{"formula": "Rh_3 adsorbed on Cl-covered α-cristobalite SiO₂(101) (4.9 Cl/nm²)", "xc": "r2SCAN+rVV10", "remark": "this method missed its lab check; reactions weren't searched for, so a lower one may exist", "energy difference E(surface bonds broken) − E(lowest intact form) [eV]": -3.28}